Within r2SCAN on r2SCAN+rVV10 geometries, a surface Si atom (bonded to H and 2 Si, and to C of the adsorbate; 1.4 Å below the adsorbate-free surface's top heavy atom) beside reacted 3-hexyne (inserted into a surface Si-Si bond) on Si(100)-(2×1):H,OH with one of each on every dimer and all OH along the same edge of the row (adsorbed at a surface density of 0.85 × 10¹⁴ per cm²) (remark: other products may be lower) is found to have an atoms-in-molecules (AIM) charge on Si in the ground state of 1.32 e and a final-state partial charge on Si from Bader analysis, including the charge of the core hole of 0.02 e.

Within r²SCAN, a vacancy of N in beta-Si3N4 (P63/m) (charge -3, on the N site with 3 Si at 1.73 to 1.74 Å) (remark: the vacancy's electrons may be shared out unevenly) is found to have a Si Bader charge (one atom, 3.2 Å from the defect center) of 3.07 e and a mean Bader charge per atom for 2 Si atoms lying 3.3 Å from the defect center of 3.07 e.

Within r2SCAN on r2SCAN+rVV10 geometries, a Si atom (in a molecule with no bond to the surface; bonded to N and 3 C) of intact adsorbed SiMe3(NMe2) on α-cristobalite SiO2(101) with 4.9 single silanols per nm² (coverage 0.61 per nm²) is found to have an atoms-in-molecules (AIM) charge on Si in the ground state of 2.85 e, a final-state partial charge on Si from Bader analysis, including the charge of the core hole of 2.06 e and a screening electrons gained by the adsorbate with the core hole (Bader count, which overstates charge transfer) of 0.06.

A surface Si atom (bonded to 3 C, and to O of the adsorbate; 1.7 Å below the adsorbate-free surface's top heavy atom) beside reacted atomic O (turned into HO2 (with OH from the slab, on Si)) on (0001)-oriented 4H-SiC with a single OH attached to every outermost silicon atom (adsorbed at a surface density of 1.02 × 10¹⁴ per cm²) was studied in r2SCAN on r2SCAN+rVV10 geometries (remark: an idealized termination; other products may be lower), where its atoms-in-molecules (AIM) charge on Si in the ground state equals 2.86 e and its final-state partial charge on Si from Bader analysis, including the charge of the core hole equals 2.05 e.

Within r2SCAN on r2SCAN+rVV10 geometries, a Si atom (bonded to N and 3 C) of intact adsorbed SiMe3(NEt2) on bare Ru(0001) slab (adsorbed at a surface density of 0.99 × 10¹⁴ per cm²) is found to have an atoms-in-molecules (AIM) charge on Si in the ground state of 2.83 e.

Within r2SCAN on r2SCAN+rVV10 geometries, a Si atom (in ClSi; bonded to Cl, and to 3 Ir of the surface) of reacted SiH3Cl (split into ClSi (on Ir) and 3 × H (on Ir)) on bare Ir(111) (coverage 0.98 per nm²) (remark: other products may be lower) is found to have an atoms-in-molecules (AIM) charge on Si in the ground state of 2.06 e, a final-state partial charge on Si from Bader analysis, including the charge of the core hole of 0.84 e and a screening electrons gained by the adsorbate with the core hole (Bader count, which overstates charge transfer) of 1.98.

Within r2SCAN on r2SCAN+rVV10 geometries, a Si atom (bonded to 3 H and N) of intact adsorbed trisilylamine on bare Pnma-NiSi(010) (shortest cell edge along b) (adsorbed at a surface density of 0.89 × 10¹⁴ per cm²) (remark: the thin slab distorts; the surface is metastable, as it has a lower form; partly dissociated, with a bond stretched by over 18%; at best metastable, as a reacted form is lower) is found to have an atoms-in-molecules (AIM) charge on Si in the ground state of 2.69 e, a final-state partial charge on Si from Bader analysis, including the charge of the core hole of 1.84 e and a screening electrons gained by the adsorbate with the core hole (Bader count, which overstates charge transfer) of 0.64.